DFT results

At the r2SCAN+rVV10 level, molybdenum substituting for lead in clausthalite (lead(II) selenide) shows a minimum Mo–Se interatomic distance in charge state +2 of 2.66 Å, an off-center distance of the Mo dopant, charge state +2 of 0.01 Å, a minimum Mo–Se interatomic distance in charge state +1 of 2.69 Å and an off-center distance of the Mo dopant, charge state +1 of 0.02 Å.